Calculated properties

compound & space group & system & functional & calculated E$_{g}$ [eV] \\
\hline
aluminum monoxycarbide (Al$_{2}$CO) & R$\bar{3}$m & biaxial ε$_{∥}$ = +2.25%, (10$\bar{1}$0) plane & DFT (PBEsol) & 0.29 \\